Compound  Space group  Theory  Remark  Enthalpy of formation [eV atom⁻¹]
Rb2KTlI4  P2/m  rev-vdW-DF2  -  -1.58
B1 C1 Nb1 Zr1  P4/mmm  WC  -  -0.63
Cu1 Hf3 Mg2  P4/mmm  r²SCAN  -  0.12
RbAuSeS  Pmc21  r2SCAN+rVV10  doubtful: it includes the strain energy of another functional's geometry  -0.72
Ga2 Ge1 S1  R-3m  r²SCAN  -  -0.09
LaTi2PdIr  I4mm  MS-B86bl  -  -0.64
Ni6 Sc4 Ti1 V1  C2/m  r²SCAN  -  -0.38
Al4 Ga1 Ni1  P4/mmm  TM  -  -0.19